Q: What does r²SCAN ΔSCF on r²SCAN+rVV10 geometries give for a surface Ge atom (bonded to 3 Ge, and to Si of the adsorbate; level with the adsorbate-free surface's top heavy atom) beside the adsorbed product of the step Ge-H* + SiCl4 → Ge-SiCl3* + HCl on hydrogen-passivated Ge(100)-2×1 surface with a single H on every dimer atom (0.78 nm⁻² coverage) (remark: its lab check passed, but had no case like this; a 3p hole stands in for the 3d one; the product may have lower forms)?
A: The Ge 3d5/2 binding energy (referenced to the vacuum level of the adsorbate-free surface, calibrated to one measured line) is 33.76 eV, the Ge 3d5/2 chemical shift referenced to the substrate's own Ge 3d5/2 line is 0.10 eV, the initial-state contribution to the Ge 3d5/2 core-level shift relative to the substrate peak is 0.01 eV and the Ge 3d5/2 core-level shift from the substrate line (final-state part only) is 0.09 eV.